Calculated properties

Compound	Symmetry	Case	Method	Remark	Result
InAs	F-43m, cubic	screw-oriented perfect dislocation, Burgers vector 1/2⟨110⟩, line along ⟨110⟩, core structure: shuffle set, in the middle of a six-membered ring, dipole array with cores 21 Å apart	HSE06 on r²SCAN geometries	not checked against measurements; the cell has little or no gap, so it may not be converged	E_core + Eel per unit length of dislocation 0.626 eV/Å
GaN	P6_3mc, hexagonal	90° Shockley partial on (0001), slip vector 1/3⟨1-100⟩, slip plane (0001), line sense along ⟨11-20⟩, minimum-energy core found, arrayed dipoles with a core-to-core spacing of 15 Å	dielectric-dependent r²SCAN hybrid on r²SCAN geometries	not checked against measurements; a split core, whose energy depends on the cell	total energy per unit length of dislocation line, E_core + Eel + ESF, Ga/N core average 1.305 eV/Å
GaP	F-43m, cubic	90-degree Shockley partial, Burgers vector 1/6⟨112⟩, line along ⟨110⟩, glide plane (111), core structure: glide set, with the double-period reconstruction, dipole array with cores 19 Å apart	dielectric-dependent r²SCAN hybrid on r²SCAN geometries	not checked against measurements	total energy per unit length of dislocation line, E_core + Eel + ESF, Ga/P core average 0.651 eV/Å